{"formula": "ScBN2", "sg": "P-6m2", "xc": "LDA", "formation energy from the elements [eV atom⁻¹]": -0.42}